Crystal; Space group; System; Functional; Remark; Result; observed
KYIn2I2Cl4; P1; -; PBEsol; -; calculated energy gap 2.87 eV; -
FeRu3Al8; Immm; -; PBEsol; doubtful: it relaxed to a cell whose proportions differ from the given one's by over 8%; "aggregate compressional wave velocity VP 7.534 km s⁻¹; transverse wave speed cT in a polycrystalline solid 4.544 km s⁻¹; θD^el 629.5 K"; -
VRh; Cmmm, orthorhombic; -; PBEsol; -; "density of states N(E) averaged over approximately EF ± 0.2 eV 0.823 states/eV per atom; Fermi velocity averaged over the Fermi surface 2.705 10⁵ m/s"; -
Mo₅Ru₃; Cmmm, orthorhombic; -; PBEsol; -; density of states N(E) averaged over approximately EF ± 0.2 eV 1.043 states/eV per atom; -
Rb2PbZnF6; Fm-3m; at 7.5 GPa; DD-PBE0; -; calculated energy gap 7.27 eV; -
Cd₂HgZnSe₃S; Pmm2, orthorhombic; ε_biax = +1.2% in the (001) plane; HSE06; -; average volume per atom 26.8 Å3/atom; -
Ir4In4AlB; C2/m; -; HSE06; -; "transverse wave speed cT in a polycrystalline solid 2.338 km s⁻¹; θD^el 304.8 K"; -
AgCuSc₂Se₄; I-42m, tetragonal; ε_[001] = +0.75%, uniaxial; r2SCAN; -; average volume per atom 25.8 Å3/atom; -
Cd₃Zn₃SeTe₅; P3m1, trigonal; -; Stillinger-Weber (force field); -; "Hill shear modulus 22.03 GPa; aggregate Young's modulus Y (VRH) 57.71 GPa; C11 81.48 GPa; C12 37.22 GPa; C13 33.14 GPa; C33 85.63 GPa"; -
ZrIn₂Ga; P4/mmm, tetragonal; -; PBEsol; -; "C13 68.22 GPa; C33 124.7 GPa; C44 45.77 GPa; intraband plasma frequency ωp (isotropic average) 5.416 eV; intraband plasma energy for polarisation parallel to the basal plane 5.556 eV; Drude plasma energy ħω_p along the c axis 5.123 eV"; -
TlInCl₃; R3, rhombohedral; -; PBEsol; -; "softest optical mode frequency at q = 0 (negative if unstable) 32.22 cm⁻¹; average high-frequency dielectric constant 4.288; directionally averaged long-wavelength refractive index 2.071"; -
MoVS₂Se₂; P3m1, trigonal; at 3 gigapascals; r2SCAN+D3(BJ); -; "lattice parameter along the a axis 3.209 Å; c lattice constant 12.05 Å; density ρ 5.700 g/cm³; mean distance to the closest neighbouring atom 2.407 Å; shortest Se–neighbor distance in the first coordination shell 2.469 Å; longest Se–X distance (X = first-shell neighbor) 2.509 Å"; -
cobalt metal (Co); R-3m, rhombohedral; -; r2SCAN+SOC; -; magnetic moment 1.78 Bohr magnetons per atom; Co (phase not stated): saturation moment per atom = 1.72 μB (saturation moment)
AlGa₃S₄F₄; P3m1, trigonal; -; PET-MAD-S 1.6+D3(BJ) (machine-learned potential); -; average volume per atom 19.0 Å3/atom; -
PdNi₂Al; P4/mmm, tetragonal; -; r2SCAN; without LO-TO splitting; highest-frequency Γ mode without LO–TO splitting 307 cm⁻¹; -
Ge₅Si₂C; P3m1, trigonal; ε_[11-20] = -1.5%, uniaxial; SevenNet-0 (machine-learned potential); -; softest optical mode frequency at q = 0 (negative if unstable) 48.97 cm⁻¹; -
Ca2AsH; P-3m1; -; SCAN+rVV10; doubtful; orientationally averaged effective hole mass (harmonic average) 0.844 m_e; -
ScGaCO; R-3m, rhombohedral; -; SevenNet-l3i5+D3(BJ) (machine-learned potential); -; ΔEf -1.45 eV/atom; -
PbZn₅S₄Te₂; Cm, monoclinic; -; HSE06; -; calculated energy gap 2.17 eV; -
ordered SnSe₁.₅Te₀.₅; P3m1, trigonal; -; HSE06+D3(BJ); -; average volume per atom 25.9 Å3/atom; -
zirconium trisulphide (ZrS₃); P2₁/m, monoclinic; ε_[100] = -2%, uniaxial; HSE06+D3; without LO-TO splitting; highest-frequency Γ mode without LO–TO splitting 558 cm⁻¹; unstrained ZrS3 (P21/m): highest zone-centre phonon = 530 cm⁻¹ (298 K, Ag mode, Raman)
CaIn₂Se₄; I422, tetragonal; -; PBEsol; -; θD^el 193.3 K; -
cubic niobium(IV) carbide; -; ε_[111] = +0.75%, uniaxial; PET-MAD-S 1.6 (machine-learned potential); without LO-TO splitting; highest-frequency Γ mode without LO–TO splitting 415 cm⁻¹; unstrained NbC (Fm-3m): zone-centre TO phonon = 17 THz (zone-centre optical mode, TO and LO not distinguished)
MoVSe2Te2; P3m1; -; LDA+SOC; -; magnetic moment 0.13 Bohr magnetons per atom; -